Computed values

monoclinic (P21/c) Hf0.5Zr0.5O2 with La on 3.12% of the cation sites and Ta on 3.12% of the cation sites, stress-free, one quasi-random Hf15Zr15LaTaO64 cell; HSE06 on r2SCAN+rVV10 geometries (remark: not checked against measurements); highest occupied state relative to that of the ferroelectric Pca2_1 phase (anion alignment): -0.01 eV; anion-aligned conduction band edge, with the polar Pca21 phase's conduction band edge as zero: -0.10 eV
low-density a-InGaZnO4 (ρ = 5.24 g/cm³), O atom (bonded to 1 In and 2 Ga; 2.71 Å from the defect) at an O vacancy (charge 0; the missing O was bonded to 1 In, 1 Ga and 1 Zn; nearest metals Zn at 1.6 Å, Ga at 1.8 Å, In at 2.5 Å, Zn at 2.6 Å and In at 3.1 Å); r2SCAN (remark: not checked against measurements; a learned potential made the glass; with the core hole its sign may differ); ΔEB(O 1s, initial state) with respect to the pristine-film O average: 0.10 eV; initial-state O 1s core-level binding energy shift relative to the same atom in the defect-free structure: -0.06 eV
alpha-Al2O3, N(O)-C(Al), charge +1, spin 1/2, about C1 symmetry, nucleus: Al with 5 O at 1.84 to 1.97 Å and 1 N at 2.05 Å, 2.05 Å from the atom with the most spin; DD-PBE0 on HSE06 geometries (remark: this charge is never the stable one); aluminum-27 nuclear quadrupole coupling eQV_zz/h: 4.38 MHz; integrated spin magnetization in the atom's Voronoi volume: 0.000 electrons
a-Si3N4 with 4.3 NH2/nm² and 4.3 NH/nm², reaction N-H* + MoCl5 → N-MoCl4* + HCl at a full inhibitor layer of pinacolborane (bound by HBpin + H* → BC6H12O2* + H2; 1.7 per nm²), 1.16 nm² cell, gas at 10 Pa; transition-state theory on HSE06-D3(BJ)//r2SCAN+rVV10 (remark: not checked against measurements; its edge-sharing tetrahedra may be unusually reactive; its electronic state is in doubt; one patch of a glass that a learned potential made; other bonds change too; the slab has a lower form; with estimated vibrations); log10(r_net / s⁻¹) per site at 250 °C, competing reactions neglected: -2.2; log10(r_net / s⁻¹) per site at 400 °C, competing reactions neglected: -2.0; log10(r_net / s⁻¹) per site at 550 °C, competing reactions neglected: -1.8